Calculated properties

crystal & system & functional & remark & elastic constant C$_{11}$ [GPa] & elastic constant C$_{12}$ [GPa] & elastic constant C$_{13}$ [GPa] & elastic constant C$_{33}$ [GPa] & elastic constant C$_{44}$ [GPa] \\
\hline
wurtzite Ga0.75Sc0.25N with Y on 2.08% of the cation sites & stress-free, one quasi-random Ga35Sc12YN48 cell, single domain & r2SCAN meta-GGA & not checked against measurements & 292 & 136 & 117 & 259 & 79 \\